Simulation summary

## amorphous HfO2 with 6.7 OH/nm², inhibitor layer of benzoic acid (bound by PhCOOH + OH* → C7H5O2* + H2O), surface cell area 1.19 nm², 0.8 molecules nm⁻²
r²SCAN+rVV10 results
remark: one patch of a glass that a learned potential made
highest occupied level of the slab (relative to vacuum): -5.31 eV
lowest unoccupied level of the slab (relative to vacuum): -2.16 eV